Simulation summary

| Formula | Symmetry | Method | Mean interband contribution to Im ε between 800 and 2500 nm | Spectrally averaged (700–1350 nm) volume-normalised absorption of a small nanosphere in water [μm² per μm³] | Spectrally averaged (400–700 nm) volume-normalised absorption of a small nanosphere in water [μm² per μm³] |
|---|---|---|---|---|---|
| AgZnIn4 | No. 97 | r²SCAN | 73.4 | 1.4 | 5.2 |
| Hf8C4N3 | No. 12 | r²SCAN | 27.5 | 7.5 | 21.4 |
| LaSnF | No. 129 | r²SCAN | 11.5 | 8.7 | 24.4 |
| Hf2CN | No. 166 | r²SCAN | 2.3 | 7.4 | 31.6 |
| Zr2Ir | No. 140 | r²SCAN | 49.5 | 5.1 | 14.0 |
| Sc3InO2 | Pmmn | r²SCAN | 15.5 | 5.0 | 17.5 |
| Pd5HgS | P4/mmm | r²SCAN | 46.1 | 3.8 | 17.0 |
| Ca2MgPd2 | No. 71 | r²SCAN | 25.0 | 6.4 | 34.2 |
| Pa2Fe3Co | No. 8 | r²SCAN | 53.1 | 4.0 | 11.0 |
| CuAl5 | No. 63 | r²SCAN | 110.3 | 1.0 | 3.6 |
| TiRuGe | No. 189 | r²SCAN | 27.7 | 4.1 | 10.1 |
| La7Pt3 | No. 186 | r²SCAN | 53.2 | 4.4 | 27.6 |
| Y2Ge3 | No. 71 | r²SCAN | 32.1 | 4.4 | 11.4 |
| Na3IrB | No. 129 | r²SCAN | 13.9 | 9.7 | 65.1 |
| Cu9Al3Ge | P-42m | r²SCAN | 59.4 | 3.2 | 12.9 |
| Ti6SiC4 | No. 63 | r²SCAN | 26.4 | 5.3 | 11.8 |
| Np2Fe3Co | No. 194 | r²SCAN | 52.4 | 3.5 | 10.8 |
| PdIn | Pm-3m | r²SCAN | 1.8 | 3.7 | 29.3 |
| SnSbTe | P4/nmm | r2SCAN+rVV10 | 57.7 | 2.4 | 8.4 |
| TiSi2-type TiGe2 | - | r²SCAN | 33.1 | 4.9 | 9.8 |
| Fe2BiO | No. 141 | r²SCAN | 33.5 | 4.4 | 14.3 |
| Ta2Zn3Al14Si | No. 166 | r²SCAN | 87.2 | 2.5 | 8.1 |
| shandite-type Pd3Pb2S2 | - | r²SCAN | 29.9 | 5.3 | 15.3 |
| Ca8Mg2NiPt | No. 115 | r²SCAN | 31.8 | 6.0 | 48.2 |